Calculated properties

When a surface Ta atom (bonded to 10 Ta, and to F of the adsorbate; level with the adsorbate-free surface's top heavy atom; one of 5 alike) beside reacted SiF4 (split into F3Si (on Ta) and F (on Ta)) on pristine Ta(110) (coverage 0.81 × 10¹⁴ cm⁻²) is calculated with r2SCAN+rVV10 (remark: other products may be lower), the lower end of the Ta–Ta bond-length range is 2.79 Å, the longest Ta–Ta bond length is 3.35 Å and the surface–adsorbate Ta–F bond length is 2.23 Å.